First-principles data

Within DD-r2SCAN, a Ge-for-Si substitution paired with a Mg-for-Si substitution in 4H-CSi in No. 186 (hk configuration on Si sites, total magnetic moment 3 μ_B for q = +1 and 2 μ_B for q = 0) (remark: the pair isn't bound at some charges) is found to have a mass-weighted structural difference ΔQ = (Σ mi ΔR_i²)^½ between charge states +1 and 0 of 0.80 amu^½ Å and a maximum displacement of any atom between the q = +1 and q = 0 geometries of 0.06 Å.